First-principles data

Sn2Al (space group I4/mmm)
functional: DFT (PBE)
electronic density of states near the Fermi level (within about 0.2 eV): 0.582 states/eV per atom

Ca4PI5 (space group I4/mmm)
functional: PBE+D3(BJ)
formation energy per atom: -1.69 eV atom⁻¹

ZrS2 (space group P21/c)
functional: HSE06@PBE
calculated lowest direct band-gap energy E_dir: 2.013 eV

LiInS2 (space group P3m1)
functional: DFT (PBEsol)
lowest zone-center optical phonon frequency (negative if imaginary): 54.65 1/cm